Computed values

r2SCAN with semicore states run on amorphous InGaZnO4 of low density (5.24 g/cm³), O atom (bonded to 1 In, 1 Ga and 1 Zn at 1.80 to 2.09 Å), defect-free, quenched sample 6 (remark: such values missed their lab check; a learned potential made the glass; the sign means little, as η is near 1) finished: oxygen-17 quadrupolar coupling C_Q = 4.62 MHz